First-principles data

compound	case	method	remark	³⁵Cl isotropic hyperfine coupling constant [MHz]	anisotropic HFCC b for ³⁵Cl (A∥ = a_iso + 2b) [MHz]
4H-CSi	complex formed by a Ti dopant on a Si site and a Cl dopant on a C site (Ti_Si–Cl_C), 4H polytype, charge +1, spin 1, on the quasi-cubic site of C and the quasi-cubic site of Si, about Cs symmetry, nucleus: Cl with 3 Si at 2.24 to 2.57 Å and 1 Ti at 2.41 Å, part of the defect, 2.41 Å from the atom with the most spin	r2SCAN on HSE06 geometries	the ground state is unsure; the isotropic part lacks core polarization; in a test radical the isotropic part was over 25% off the all-electron value	37.1	0.66
sapphire (Al2O3)	complex formed by a F dopant on an O site and a Cl dopant on an O site (F_O–Cl_O), charge +1, spin 1/2, about C1 symmetry, nucleus: Cl with 4 Al at 2.17 to 2.30 Å, part of the defect, 3.86 Å from the atom with the most spin	PBEsol on HSE06 geometries	this charge is never the stable one; the isotropic part lacks core polarization; in a test radical the isotropic part was over 25% off the all-electron value	45.8	1.22
m-O2Zr	complex formed by an O monovacancy and a Cl dopant on an O site (V_O–Cl_O), charge +2, spin 1/2, on the O site with 3 Zr at a mean 2.09 Å and the O site with 3 Zr at a mean 2.09 Å, about C1 symmetry, nucleus: Cl with 4 Zr at 2.43 to 3.01 Å and 4 O at 2.70 to 2.77 Å, part of the defect, 3.88 Å from the atom with the most spin	DD-PBE0 on HSE06 geometries	the isotropic part lacks core polarization	36.6	3.70